monoclinic As₂Se₃, Ta on the As site (TaAs), 4e Wyckoff site, 3 Se neighbours, mean distance 2.42 Å | DD-RSH-CAM (remark: this charge state isn't settled) | distance from the Ta atom to its nearest neighbour, Se (charge -1): 2.38 Å | displacement of the Ta atom from the lattice site (charge -1): 0.99 Å | distance from the Ta atom to its nearest neighbour, Se (charge -2): 2.50 Å | displacement of the Ta atom from the lattice site (charge -2): 0.89 Å